We ran PBE0-D3(BJ) on the gas-phase reaction WCl5(NH2Me) → WCl5 + MeNH2 and found that its W-N distance to the leaving ligand in the reactant is 2.267 Å, its total Wiberg-Mayer bond order to the leaving ligand is 0.39, its relaxed force constant of the bond that breaks is 133 N/m, its Bader charge on the leaving ligand in the reactant is 0.16 e and its electronic dissociation energy to unrelaxed fragments is 186 kJ/mol.
We ran PBE0-D3(BJ) on the gas-phase reaction WF6(NH3) → WF6 + NH3 and found that its W-N distance to the leaving ligand in the reactant is 2.268 Å, its total Wiberg-Mayer bond order to the leaving ligand is 0.45, its relaxed force constant of the bond that breaks is 125 N/m, its Bader charge on the leaving ligand in the reactant is 0.22 e and its electronic dissociation energy to unrelaxed fragments is 160 kJ/mol.
We ran PBE0-D3(BJ) on the gas-phase reaction W(NtBu)2(NH2)2 → W(NtBu)2(NH2) + NH2 and found that its W-N distance to the leaving ligand in the reactant is 1.960 Å, its total Wiberg-Mayer bond order to the leaving ligand is 0.94, its relaxed force constant of the bond that breaks is 375 N/m, its Bader charge on the leaving ligand in the reactant is -0.51 e and its electronic dissociation energy to unrelaxed fragments is 427 kJ/mol.
We ran PBE0-D3(BJ) on the gas-phase reaction W(NMe2)5 → W(NMe2)4 + NMe2 and found that its W-N distance to the leaving ligand in the reactant is 2.019 Å, its total Wiberg-Mayer bond order to the leaving ligand is 0.85, its relaxed force constant of the bond that breaks is 234 N/m, its Bader charge on the leaving ligand in the reactant is -0.50 e and its electronic dissociation energy to unrelaxed fragments is 353 kJ/mol.
We ran PBE0-D3(BJ) on the gas-phase reaction WCl5(NH2) → WCl5 + NH2 and found that its W-N distance to the leaving ligand in the reactant is 1.937 Å, its total Wiberg-Mayer bond order to the leaving ligand is 1.14, its relaxed force constant of the bond that breaks is 397 N/m, its Bader charge on the leaving ligand in the reactant is -0.29 e and its electronic dissociation energy to unrelaxed fragments is 332 kJ/mol.
We ran PBE0-D3(BJ) on the gas-phase reaction WCl5(NEtMe) → WCl5 + NEtMe and found that its W-N distance to the leaving ligand in the reactant is 1.932 Å, its total Wiberg-Mayer bond order to the leaving ligand is 1.13, its relaxed force constant of the bond that breaks is 373 N/m, its Bader charge on the leaving ligand in the reactant is -0.15 e and its electronic dissociation energy to unrelaxed fragments is 337 kJ/mol.